Computed values

| Compound | System | Functional | Remark | Result |
|---|---|---|---|---|
| H-Si(100)(2×1) with one Si-H bond on each dimer atom | one impact of a neutral 25 eV Ne atom, incident along the normal, on a line that passes 1.92 Å from Si 1.2 Å below the top and 0.14 Å from Si 2.5 Å below the top, slab at 0 K, depths below the host's highest atom, negative above it | r²SCAN molecular dynamics | one trajectory, not a mean | ΔE_pot(t = 27.1 fs) 16.02 eV; ΔE_pot(t = 35.1 fs) 8.49 eV; ΔE_pot(t = 69.8 fs) 15.39 eV; ΔE_pot(t = 105 fs) 17.45 eV; ΔE_pot(t = 140.2 fs) 17.61 eV; ΔE_pot(t = 175.4 fs) 13.19 eV |
| reconstructed OH-terminated amorphous InGaZnO₄ after addition of HF at 5.2 per nm² | recoil ejection of ZnF from the surface, kick along the outward normal to the group ZnF as a whole with ligands that it shared with its neighbours, which has 3 Zn-O, 1 Zn-F and 1 F-Zn bonds to the surface and whose Zn lies 3.80 Å below the highest atom, 1.16 nm² cell at 0 K, one trajectory after a recoil of 10.98 eV | r²SCAN molecular dynamics | may be off, as the trajectory didn't conserve energy well; a learned potential made the glass | ΔE_pot(t = 10.3 fs) 0.83 eV; ΔE_pot(t = 22.3 fs) 2.46 eV; ΔE_pot(t = 34.3 fs) 3.67 eV; ΔE_pot(t = 48.05 fs) 4.65 eV; ΔE_pot(t = 64.29 fs) 5.36 eV; ΔE_pot(t = 80.79 fs) 5.52 eV |
| N/Mo(100) at a coverage of 15.2 atoms/nm² | recoil ejection of N from the surface, kick along the outward normal to the N atom, which has 3 N-Mo bonds to the surface and is outermost, 0.79 nm² cell at 0 K, one trajectory after a recoil of 8.299 eV | r²SCAN molecular dynamics | - | ΔE_pot(t = 5.23 fs) 1.86 eV; ΔE_pot(t = 11.76 fs) 5.06 eV; ΔE_pot(t = 21.47 fs) 6.75 eV; ΔE_pot(t = 32.94 fs) 7.34 eV; ΔE_pot(t = 52.46 fs) 7.64 eV |
| a-Al₂O₃ with F (reconstructed) | one impact of a neutral 5 eV H atom, incident along the normal, on a line that passes 1.32 Å from F 0.7 Å above the top and 1.45 Å from Al 0.5 Å below the top, slab at 0 K, depths below the host's highest atom, negative above it | r²SCAN molecular dynamics | one trajectory, not a mean; a learned potential made the glass | ΔE_pot(t = 77.2 fs) 0.54 eV |
| restructured a-Si₃N₄ with NH₂ and NH | one impact of a neutral 25 eV Ne atom, incident along the normal, on a line that passes 1.12 Å from N 4.2 Å below the top and 0.41 Å from Si 5.2 Å below the top, slab at 0 K, depths below the host's highest atom, negative above it | r²SCAN molecular dynamics | one trajectory, not a mean; a learned potential made the glass | ΔE_pot(t = 147.4 fs) 7.15 eV; ΔE_pot(t = 187.9 fs) 5.89 eV; ΔE_pot(t = 228.4 fs) 5.87 eV |
| GaAs(110) terminated by one OH per surface Ga atom and one H per surface As atom | recoil ejection of H from the surface, kick along the outward normal to the H atom, which has 1 H-O bond to the surface and is outermost, 1.35 nm² cell at 0 K, one trajectory after a recoil of 6.189 eV | r²SCAN molecular dynamics | - | ΔE_pot(t = 1.63 fs) 1.57 eV; ΔE_pot(t = 3.69 fs) 3.69 eV; ΔE_pot(t = 7.06 fs) 4.70 eV; ΔE_pot(t = 12.51 fs) 5.07 eV; ΔE_pot(t = 19.84 fs) 5.23 eV |
| uncovered TiN(100) substrate | one impact of a neutral 5 eV Cl atom, incident along the normal, on a line that passes 1.08 Å from N at the top and 1.12 Å from Ti 0.2 Å below the top, slab at 0 K, depths below the host's highest atom, negative above it | r²SCAN molecular dynamics | one trajectory, not a mean | ΔE_pot(t = 91.7 fs) -1.10 eV; ΔE_pot(t = 107.9 fs) -0.51 eV; ΔE_pot(t = 128.3 fs) -0.12 eV; ΔE_pot(t = 150.7 fs) 0.44 eV; ΔE_pot(t = 173.1 fs) 0.24 eV; ΔE_pot(t = 215.2 fs) 2.75 eV |
| aminated monoclinic HfO2(001), with 3.8 bridging NH2 and 3.8 bridging OH per nm² | recoil ejection of O from the surface, kick along the outward normal to the O atom, which has 2 O-Hf bonds to the surface and lies 1.25 Å below the highest atom, 1.06 nm² cell at 0 K, one trajectory after a recoil of 11.03 eV | r²SCAN molecular dynamics | - | ΔE_pot(t = 4.78 fs) 1.61 eV; ΔE_pot(t = 10.22 fs) 4.36 eV; ΔE_pot(t = 15.69 fs) 6.21 eV; ΔE_pot(t = 23.75 fs) 7.69 eV; ΔE_pot(t = 32.74 fs) 8.50 eV; ΔE_pot(t = 43.24 fs) 8.88 eV |
| bare buckled-dimer Ge(100)-p(2×2) + O (6.3 nm⁻²) | recoil ejection of GeO from the surface, kick along the outward normal to the group GeO as a whole with ligands that it shared with its neighbours, which has 1 Ge-O and 1 O-Ge bonds to the surface and whose Ge is outermost, 1.28 nm² cell at 0 K, one trajectory after a recoil of 7.037 eV | r²SCAN molecular dynamics | - | ΔE_pot(t = 14.9 fs) 1.84 eV; ΔE_pot(t = 32.14 fs) 3.61 eV; ΔE_pot(t = 56.14 fs) 4.53 eV; ΔE_pot(t = 86.14 fs) 4.98 eV; ΔE_pot(t = 125.14 fs) 5.34 eV; ΔE_pot(t = 170.14 fs) 5.57 eV |
| initially bare Cu(111), then modified (added N: 1.5 per nm²) | recoil ejection of N from the surface, kick along the outward normal to the N atom, which has 3 N-Cu bonds to the surface and is outermost, 0.66 nm² cell at 0 K, one trajectory after a recoil of 3.786 eV | r²SCAN molecular dynamics | - | ΔE_pot(t = 7.93 fs) 1.29 eV; ΔE_pot(t = 18.96 fs) 2.61 eV; ΔE_pot(t = 34.93 fs) 3.14 eV; ΔE_pot(t = 54.58 fs) 3.40 eV; ΔE_pot(t = 82.65 fs) 3.57 eV |
| bare α-quartz SiO2(0001), closed by siloxane bridges | one impact of a neutral 25 eV Ar atom, incident along the normal, on a line that passes 1.66 Å from O at the top and 1.59 Å from O 0.2 Å below the top, slab at 0 K, depths below the host's highest atom, negative above it | r²SCAN molecular dynamics | one trajectory, not a mean | ΔE_pot(t = 1.2 fs) -0.03 eV; ΔE_pot(t = 7.1 fs) 0.15 eV; ΔE_pot(t = 13.1 fs) 1.40 eV; ΔE_pot(t = 19.4 fs) 5.52 eV; ΔE_pot(t = 22.2 fs) 7.48 eV; ΔE_pot(t = 26.8 fs) 8.87 eV |